Q: What does r²SCAN+rVV10 give for Ge2AsTe4 (C2/m)?
A: The average volume per atom is 28.0 Å3/atom.

Task: estimate the r²SCAN+rVV10 result for InSb3Te6 (P2_1/m).
Answer: average volume per atom 33.4 Å3/atom